Simulation summary

formula; symmetry; case; method; remark; result
MgCd2SSe2; Cmc21; -; TASK; -; theoretical smallest direct gap 3.099 eV
LaNi2SbN; Cmcm; -; DFT (PBEsol); -; "density of states within about 0.4 eV of the Fermi energy 0.681 states/eV per atom; G_H 53.50 GPa; E_Hill 141.6 GPa; ν_VRH 0.323; polycrystalline P-wave velocity 4.993 km s⁻¹; transverse sound velocity v_t of the polycrystalline aggregate 2.554 km s⁻¹"
(010) monoclinic intermetallic La8AgCu2 surface; C2/m; film 7.7 angstroms in thickness; DFT (PBEsol); -; vacuum work function 3.10 eV
(11-20) rhombohedral hafnium zirconium niobium nitride Hf2ZrNbN4 surface; R-3m; film 4.7 angstroms in thickness; r2SCAN+D3(BJ); -; vacuum work function 3.53 eV
(100) tetragonal MnSr2TeO6 surface; I4/m; film 5.6 angstroms in thickness; r2SCAN+rVV10; not the ground state; max. atomic spin moment m_s 2.445 Bohr magnetons
PbMn2Cl6; P-31m; (11-20) surface, 12.9 Å film; DFT (PBEsol); -; surface energy 0.21 J/m2
HfNb2C3; P-3m1; (10-10) surface, 11.0 Å film; DFT (PBEsol); -; theoretical electronic band gap 0.00 eV
tetragonal intermetallic MnRh4NiGa2; P4/mmm; Zn substituting for Ni, substituted fraction x = 1/4; r2SCAN meta-GGA; -; "density of states within about 0.4 eV of the Fermi energy 0.466 states/eV per atom; spin polarisation near the Fermi level 10.50 %; M_tot per cell 24.62 Bohr magnetons; max. atomic spin moment m_s 3.922 Bohr magnetons"